DFT results

[DFT-r2SCAN] Hf4C3S in Cmmm: cell volume per atom = 13.6 Å³/atom
[MS-B86bl] Sn2Bi2Te3Se3 in Pm, no. 6, 1 + 1 superlattice (remark: doubtful: it includes the strain energy of another functional's geometry): formation energy per atom = -0.21 eV per atom